First-principles data

We ran r2SCAN on Rh3Te8 in R-3 (remark: without dispersion, so weakly bound layers or chains may lie too far apart) and found that its lattice constant a (hexagonal axes) is 9.264 Å and its lattice constant c (hexagonal axes) is 11.114 Å.
When a tetragonal P4mm PbTiO3(001) ferroelectric capacitor with Pt(001) electrodes under short-circuit boundary conditions (17 cation planes thick, ending in PbO, fcc Pt strained to fit the film, abrupt single-domain model, with Sr in place of all the outermost cations at its top interface, polarized toward the top interface) is calculated with PBEsol with a finer k-mesh on r2SCAN+rVV10 geometries (remark: the same calculation in HSE06 missed its lab check; carriers spilled into the film in r2SCAN+rVV10, so barriers and fields reflect a pinned band edge, not the interface), the electron barrier (interface that the polarization points away from) is 0.98 eV, the electron barrier (interface that the polarization points toward) is -0.21 eV, the hole barrier (interface that the polarization points away from) is 0.65 eV and the hole barrier (interface that the polarization points toward) is 1.85 eV.
We ran r2SCAN on HSE06 geometries on a defect pair of a substitutional nitrogen impurity at the oxygen site and hydrogen at an interstitial site (N_O–H_i) in monoclinic hafnium(IV) oxide (charge +1, spin 1/2, on the O site with 3 Hf at a mean 2.08 Å, about C1 symmetry, nucleus: O with 4 Hf at 2.15 to 2.29 Å, 2.57 Å from the atom with the most spin) (remark: this charge is never the stable one) and found that its quadrupole coupling eQVzz/h of ¹⁷O is -0.56 MHz and its net spin on the atom (in its Voronoi cell) is 0.039 electrons.
We ran LAK on r2SCAN geometries on a Zn atom (bonded to 4 O at 1.92 to 2.15 Å) in amorphous Ga-Zn mixed oxide with a molar Ga-to-Zn ratio of 1:5 (non-defective cell, melt-quench realization 1) (remark: such values missed their lab check; a learned potential made the glass) and found that its quadrupole coupling C_Q of ⁶⁷Zn is 21.4 MHz.
When the second intermediate in the aqueous cleavage of the Si-H bond of Si(GeH3)3-H (a cluster model of SiGe) by OH⁻ (3 further explicit waters, etchant at 1 mol/L, associative path; at this point: with the bond broken and a new group on the center) is calculated with B3LYP-D4/C-PCM, the Si-H distance (bond to the leaving group) is 3.439 Å, the Si-O distance (new bond) is 1.658 Å and the angle between the new bond and the bond to the leaving group is 37 degrees.
When the reaction AlH2(iPr-amd)* → AlH(iPr-amd)* + H* on Co(0001) (iPr-amd: N,N'-diisopropylacetamidinate) is calculated with harmonic transition-state theory on rev-vdW-DF2 (remark: this method missed its lab check on barriers), the log10 of the forward rate constant in s⁻¹ (200 °C) is 11.9, the log10 of the forward rate constant in s⁻¹ (300 °C) is 12.0, the log10 of the forward rate constant in s⁻¹ (400 °C) is 12.0 and the log10 of the reaction probability per collision from the gas (300 °C) is 0.0.
When cyclo-C(CH)CHCHCHCH adsorbed on Ir(111) is calculated with r2SCAN+rVV10//rev-vdW-DF2 (remark: the same calculation in rev-vdW-DF2 missed its lab check), the formation energy (against CH4(g) and H2(g)) is 5.70 eV.
We ran transition-state theory on optB88-vdW//r2SCAN+rVV10 on the reaction [C2H3O2]* + MoOF4 → F* + [C2H3O2]MoOF3* at a full inhibitor layer of acetic acid (bound by AcOH + OH* → C2H3O2* + H2O; 5.4 per nm²), less one molecule per cell, on amorphous Al2O3 surface with an OH density of 7.2 nm⁻² (1.11 nm² periodic slab, gas held at 10 Pa) (remark: not checked against measurements; an unconfirmed saddle; one patch of a glass that a learned potential made; the reference layer relaxed to a lower form; the slab has a lower form; with estimated vibrations) and found that its log10 of the rate constant of the reaction from the adsorbed state in s⁻¹ (400 °C) is 7.4.
When the gas-phase dissociation Zn(OAc)2⁻ → Zn(OAc)⁻ (rearranged) + OAc is calculated with ωB97M-V//ωB97X-D3(BJ) (remark: not checked against measurements), the dissociation energy at 0 K is 3.13 eV.
We ran transition-state theory on r2SCAN+rVV10 on the reaction C4H9O2* + H* → C4H10O2 at a full inhibitor layer of butanal (bound by butanal + H* → C4H9O*; 3.0 per nm²) on monoclinic ZrO2(-111), hydroxylated (4.5 bridging OH per nm²) (A = 1.33 nm² per cell) (remark: this method missed its lab check on layers' densities and losses; the reference surface relaxed to a lower form) and found that its log10 of the net rate per site in s⁻¹, ignoring competing reactions (150 °C) is -11.4, its log10 of the net rate per site in s⁻¹, ignoring competing reactions (250 °C) is -5.7, its log10 of the net rate per site in s⁻¹, ignoring competing reactions (350 °C) is -1.8 and its log10 of the net rate per site in s⁻¹, ignoring competing reactions (450 °C) is 1.0.
We ran rev-vdW-DF2//r2SCAN+rVV10 on AlMe2Cl adsorbed on bare anatase TiO2(001) (coverage 0.78 per nm², intact) (remark: not checked against measurements; the real surface's reconstruction is left out; counts from the monomer, though the vapour can be largely dimers; at best metastable, as a reacted form is lower in r2SCAN+rVV10) and found that its adsorption energy (negative if bound) is -2.54 eV.
We ran HSE06 on interstitial H in amorphous In-Ga-Zn oxide (In:Ga:Zn = 1:3:6) (mean over 4 sites with 1 In + 1 Zn around the site) (remark: a learned potential made the glass; probably too shallow; leaves out levels buried in the valence band) and found that its filled Kohn-Sham level of H relative to the conduction band minimum (charge -1) is -2.25 eV.
When N on O's site in amorphous In-Ga oxide (In:Ga = 2:1) (at an O site originally bonded to In at 2.12 Å, In at 2.15 Å, In at 2.24 Å, In at 2.26 Å) is calculated with r2SCAN (remark: a learned potential made the glass; not checked against measurements, and a related check on crystals missed; one site in one model), the reaction energy of filling the O vacancy (negative if favourable) (from ½N2, charge 0 when empty and -1 when filled, Fermi level at the conduction band minimum) is 0.39 eV and the reaction energy of filling the O vacancy (negative if favourable) (from ½N2, charge +2 when empty and -1 when filled, Fermi level at the conduction band minimum) is 0.78 eV.
We ran r2SCAN ΔSCF on r2SCAN+rVV10 geometries on a Mo atom (in C8H19MoN2; bonded to H and 2 N, and to O of the surface) of the adsorbed product of the step O-Mo(NtBu)2(NMe2)* → O-MoH(NtBu)2* + MeN=CH2 (earlier: Mo(NtBu)2(NMe2)2 binds at O-H and loses NMe2 as HNMe2) on α-cristobalite SiO2(101) with 4.9 single silanols per nm² (coverage 0.61 per nm²) (remark: not checked against measurements; the product may have lower forms; less sure for a transition metal in a compound) and found that its core-level Mo 3d5/2 binding-energy shift (relative to Mo bonded to 4 N in gaseous Mo(NtBu)2(NMe2)2) is 0.77 eV, its initial-state part of the Mo 3d5/2 shift (relative to Mo bonded to 4 N in gaseous Mo(NtBu)2(NMe2)2) is 1.13 eV and its final-state (screening) part of the Mo 3d5/2 shift (relative to Mo bonded to 4 N in gaseous Mo(NtBu)2(NMe2)2) is -0.36 eV.
When dissociation of adsorbed cyclo[C(CHCH2)CHCHCHCHCH] into cyclo[C(CHCH)CHCHCHCHCH]* and H* on Ru(0001) is calculated with RPBE//rev-vdW-DF2 (remark: not checked against measurements), the reaction energy (each species adsorbed separately) is -0.18 eV.
We ran PBEsol on InP (indium monophosphide) in F-43m, cubic (compressive loading in the [111] direction, uniaxial stress state) and found that its true compressive stress (at 12% compressive strain) is 11.5 GPa, its true compressive stress (at 14% compressive strain) is 12.9 GPa, its true compressive stress (at 16% compressive strain) is 14.0 GPa, its true compressive stress (at 18% compressive strain) is 15.1 GPa, its true compressive stress (at 20% compressive strain) is 15.4 GPa and its true compressive stress (at 21.1% compressive strain) is 15.4 GPa.